Simulation summary

We ran r²SCAN + T-matrix and Boltzmann transport on Ge-site Br (Br_{Ge}) in zinc-blende GeSi (ordered approximant, net defect charge +1 e, e-ph scattering omitted) (remark: this method missed its lab check on dopants that give free carriers; rough, as its electronic state depends on the k-points; the real, disordered material conducts heat much less well; rough, as an atom is too loosely held to be harmonic) and found that its critical defect density nc for a 10% loss of lattice thermal conductivity (LTC) at 300 K is 8e+17 cm⁻³ and its critical defect density nc for a 50% loss of lattice thermal conductivity (LTC) at 300 K is 1.9e+19 cm⁻³.
We ran r²SCAN + T-matrix and Boltzmann transport on C-site Zr (Zr_{C}) in 3C-SiC (F-43m) (charge state 0, optimized geometry with off-center Zr, similar to an interstitial-vacancy complex) (remark: this method missed its lab check; may not be converged in the phonon mesh) and found that its critical defect density nc for a 10% loss of lattice thermal conductivity (LTC) at 300 K is 1.6e+18 cm⁻³ and its critical defect density nc for a 50% loss of lattice thermal conductivity (LTC) at 300 K is 2.6e+19 cm⁻³.
We ran r²SCAN + T-matrix and Boltzmann transport on an interstitial Fe atom (Fe_{i}) in wurtzite AlN (q = +2, without phonon-carrier scattering, orientational average) (remark: this method missed its lab check on dopants that give free carriers; the defect's scattering is probably a little low) and found that its critical defect density nc for a 10% loss of lattice thermal conductivity (LTC) at 300 K is 8.1e+18 cm⁻³ and its critical defect density nc for a 50% loss of lattice thermal conductivity (LTC) at 300 K is 9.9e+19 cm⁻³.
We ran r²SCAN + T-matrix and Boltzmann transport on Ga-site As (As_{Ga}) in wurtzite GaN (q = +2, without phonon-carrier scattering, orientational average) (remark: this method missed its lab check on dopants that give free carriers; the defect's scattering is probably a little low) and found that its critical defect density nc for a 10% loss of lattice thermal conductivity (LTC) at 300 K is 2.3e+19 cm⁻³ and its critical defect density nc for a 50% loss of lattice thermal conductivity (LTC) at 300 K is 5.4e+20 cm⁻³.
We ran HSE06 (partly with r²SCAN force constants) + T-matrix and Boltzmann transport on a substitutional Sc atom (Sc_{C}) in C (Fd-3m) (defects of charge -1, ignoring scattering from mobile carriers) (remark: the same calculation in r2SCAN missed its lab check on dopants that give free carriers; may not be converged in the phonon mesh; from a small supercell, whose images affect the defect strongly) and found that its critical defect density nc for a 10% loss of lattice thermal conductivity (LTC) at 300 K is 1.3e+18 cm⁻³ and its critical defect density nc for a 50% loss of lattice thermal conductivity (LTC) at 300 K is 1.7e+19 cm⁻³.
We ran HSE06 (partly with r²SCAN force constants) + T-matrix and Boltzmann transport on As on Ga's site in ZnInGaO4 (R3m) (ordered model, neutral, averaged over directions) (remark: the same calculation in r2SCAN missed its lab check; the real, disordered material conducts heat much less well) and found that its critical defect density nc for a 10% loss of lattice thermal conductivity (LTC) at 300 K is 1.4e+19 cm⁻³ and its critical defect density nc for a 50% loss of lattice thermal conductivity (LTC) at 300 K is 3.4e+20 cm⁻³.